cubic SiC₂N₄ in #224 / revPBE0 (remark: doubtful: the step to a band edge, which was taken from another method's bands, may not hold here) / computed widest gap in the density of states around E_F 6.333 eV / computed occupied-unoccupied gap 6.333 eV
monoclinic In₂Al₄As₃Sb₃ in #8 / HISS / computed widest gap in the density of states around E_F 1.440 eV / computed occupied-unoccupied gap 1.440 eV / Voigt–Reuss–Hill shear modulus 36.44 GPa / modulus of elasticity (Hill average) 91.86 GPa / ν (Hill average) 0.260 / hardness (Vickers, empirical estimate) 5.503 GPa
orthorhombic SnGe₂Si₄ in #44 / vdW-DF2 / computed widest gap in the density of states around E_F 0.279 eV / computed occupied-unoccupied gap 0.279 eV
orthorhombic BaHOBr in #62, Te substituting for Br, 1 of 8 replaced / r2SCAN+D4 / computed widest gap in the density of states around E_F 3.227 eV / computed occupied-unoccupied gap 0.754 eV
monoclinic Zn₇S₄Se₃ in #8, neutral Se vacancy (site 3 of 3), 28-atom simulation cell / HSE06 / computed widest gap in the density of states around E_F 2.154 eV / computed occupied-unoccupied gap 2.154 eV
monoclinic SrAl₄O₇ in #15, P substituting for Al (site 2 of 2), 1 of 16 replaced / HSE06 / computed widest gap in the density of states around E_F 3.985 eV / computed occupied-unoccupied gap 3.985 eV; vs lab value: SrAl4O7 (C2/c): optical gap = 5.11 eV (powder, doped with 15% Dy3+, combustion synthesis, UV absorption)
Cu2SiS3 in Cmc21, Ni substituting for Cu, 1 in 12 / r2SCAN (remark: doubtful) / computed widest gap in the density of states around E_F 0.570 eV; vs lab value: undoped Cu2SiS3 (phase not stated): band gap = 2.56 eV
triclinic Be₂H₃BO₅ in #1, neutral Be vacancy (site 1 of 2), 33-atom simulation cell / r2SCAN+D3(BJ) / computed widest gap in the density of states around E_F 5.104 eV / computed occupied-unoccupied gap 0.132 eV
monoclinic InGa₃As₄ in #6, Hg substituting for Ga (site 1 of 3), 1 of 12 replaced / r2SCAN / computed widest gap in the density of states around E_F 0.342 eV / computed occupied-unoccupied gap 0.000 eV; vs lab value: In0.25Ga0.75As (alloy, F-43m): band gap = 1.18 eV (film, strained on GaAs, optical measurement)
rhombohedral GeSb₂Te₄ in #160, Si substituting for Ge, 1 of 4 replaced / HSE06 / computed widest gap in the density of states around E_F 0.379 eV / computed occupied-unoccupied gap 0.379 eV
orthorhombic PVO₄ in #63, neutral P antisite on the vanadium site, 36-atom simulation cell / HSEsol (remark: not the ground state) / computed widest gap in the density of states around E_F 2.693 eV / computed occupied-unoccupied gap 2.693 eV / total spin magnetic moment of the cell 10 Bohr magnetons / maximum site-projected spin moment 1.660 Bohr magnetons
monoclinic Ga₇P₆As in #8, S substituting for P (site 4 of 6), 1 of 12 replaced / HSE06 / computed widest gap in the density of states around E_F 1.958 eV / computed occupied-unoccupied gap 0.000 eV